Computed values

B3NPAs (Cm), (010) surface, 5.9 Å film by r2SCAN+D4 => surface energy 0.33 J/m²
MgMnCu2S4 (I-42m), (100) surface, 8.0 Å film by LDA (remark: doubtful: it includes the strain energy of another functional's geometry) => surface energy 0.94 J/m²
tetragonal Zr$_{4}$CrZn$_{3}$(110) surface (P4/mmm), 4.6 Å film by HSE06 (remark: doubtful: it includes the strain energy of another functional's geometry) => surface energy 1.59 J/m²
orthorhombic indium sulfide(100) surface (Imm2), 11.8 Å film by PBEsol => surface energy 0.42 J/m²
elpasolite-type Cs$_{2}$NaAlF$_{6}$(110) surface, 12.1 Å film by BEEF-vdW (remark: doubtful: it includes the strain energy of another functional's geometry) => surface energy 0.41 J/m²
orthorhombic NbVSi(001) surface (Pnma), 3.9 Å film by PET-OMat-S (machine-learned potential) => surface energy 2.61 J/m²
SrZrSe3 (Pnma), (010) surface, 5.9 Å film by PET-OMAD-S (machine-learned potential) => surface energy 0.76 J/m²
GaAl4P4As (Imm2), (100) surface, 5.8 Å film by PBEsol => surface energy 0.99 J/m²
cubic SnSSe(001) surface (F$\bar{4}$3m), 10.6 Å film by WC (remark: doubtful: it includes the strain energy of another functional's geometry) => surface energy 0.33 J/m²
tetragonal ZrTi$_{2}$Ru$_{3}$(110) surface (P4/mmm), 6.6 Å film by GAM (remark: doubtful: it includes the strain energy of another functional's geometry) => surface energy 2.67 J/m²
CdHg2SeTe2 (Imm2), (100) surface, 4.5 Å film by r2SCAN+D3(BJ)+SOC (remark: doubtful: it includes the strain energy of another functional's geometry) => surface energy 0.28 J/m²
FrAuSe (Cmcm), (100) surface, 7.3 Å film by PBEsol => surface energy 0.14 J/m²
tetragonal In$_{4}$GaAs$_{5}$(100) surface (I$\bar{4}$), 19.0 Å film by MS0 (remark: doubtful: it includes the strain energy of another functional's geometry) => surface energy 0.83 J/m²
rhombohedral Mg$_{2}$Cd$_{3}$S$_{5}$(11$\bar{2}$0) surface (R$\bar{3}$m), 3.8 Å film by HSE06 (remark: doubtful: it includes the strain energy of another functional's geometry) => surface energy 0.51 J/m²
MoRh2Cu (I4/mmm), (100) surface, 5.8 Å film by r2SCAN => surface energy 2.72 J/m²
hexagonal WRu$_{5}$(10$\bar{1}$0) surface (P$\bar{6}$2m), 16.3 Å film by TM (remark: doubtful: it includes the strain energy of another functional's geometry) => surface energy 3.89 J/m²
MgHfNiZn (F-43m), (110) surface, 8.9 Å film by HSE06 (remark: doubtful: it includes the strain energy of another functional's geometry) => surface energy 1.53 J/m²
tetragonal Zr$_{5}$TaZn$_{4}$(110) surface (P4/mmm), 4.7 Å film by HISS (remark: doubtful: it includes the strain energy of another functional's geometry) => surface energy 1.95 J/m²
monoclinic Sc$_{6}$Te$_{3}$SeS$_{2}$(010) surface (C2/m), 11.6 Å film by r2SCAN+SOC (remark: doubtful: it includes the strain energy of another functional's geometry) => surface energy 0.99 J/m²
monoclinic germanium dioxide(010) surface (Cc), 8.9 Å film by PBEsol (remark: doubtful: the cell isn't fully relaxed) => surface energy 0.66 J/m²
orthorhombic Mn$_{2}$Co$_{3}$Al(100) surface (Cmmm), 7.9 Å film by HISS (remark: doubtful: it includes the strain energy of another functional's geometry) => surface energy 1.00 J/m²
tetragonal CaBi$_{2}$F$_{8}$(101) surface (I4/mmm), 10.0 Å film by PBEsol+D3(BJ) (remark: doubtful: it includes the strain energy of another functional's geometry) => surface energy 0.47 J/m²
rhombohedral Ca$_{4}$Se$_{3}$(11$\bar{2}$0) surface (R$\bar{3}$m), 10.3 Å film by PET-OMAD-S (machine-learned potential) => surface energy 0.67 J/m²
monoclinic IrSbP(010) surface (P2$_{1}$/c), 6.2 Å film by TPSS (remark: doubtful: it includes the strain energy of another functional's geometry) => surface energy 1.22 J/m²